Cu(111) with 4.6 Cl/nm² on the terrace, etch step *CuCl + *Cl → CuCl2(g) (the Cu is an adatom, and takes Cl from the terrace), 0.88 nm² surface cell
functional: r²SCAN+rVV10
atomic charge of the reacting Cl atom at the transition state from Bader analysis: -0.55 e